First-principles data

Compound  Symmetry  Case  Theory  Remark  Result
CaMgGe2Si2  R3m  -3% uniaxial strain along [1-100]  PET-MAD-S 1.6 (machine-learned potential)  -  average volume per atom 21 Å^3/atom
BaOSZn  Cmcm  -2% uniaxial strain along [100]  r2SCAN+D3(BJ)-ATM  -  strain energy 2.639 meV/atom; σ_uniaxial (tensile > 0) -2.197 GPa
cubic O3SnSr  Pm-3m  -  PBEsol  -  B0 135 GPa
AsClMgZn  -  2D sheet, +0.5% biaxial strain in its plane  PBE  doubtful  EA 3.9 eV
Cd4HgSe5  Cm  -  HSE06@PBE  -  calculated band-gap energy 1.0 eV
CdS2Se2Sn3  R-3m  +1% biaxial strain in the (0001) plane  LDA  -  strain energy 0.911 meV/atom; mean in-plane stress σ∥ (positive = tensile) 0.885 GPa
IrMoO5  Amm2  +3.6% biaxial strain in the (001) plane  MACE-MPA-0 (machine-learned potential)  -  strain energy 40.51 meV/atom; mean in-plane stress σ∥ (positive = tensile) 12.33 GPa
Co4HfTiGe4  Cmmm  -  PBE  -  Debye temperature ΘD from the average sound velocity 375.7 K